crystal & case & method & remark & energy released on binding 2 free F atoms at constant charge 0 [eV] \\
\hline
an O vacancy with added 2 F near the interface of Al2O3 on Ga-terminated GaAs(001) & 0.1 Å into the amorphous Al2O3 from interface 1, the upper cation-terminated (001) face of GaAs against Al2O3 & hybrid DFT (HSE06) & one site in one model; includes a wider rearrangement of the stack; not checked against measurements & 9.69 \\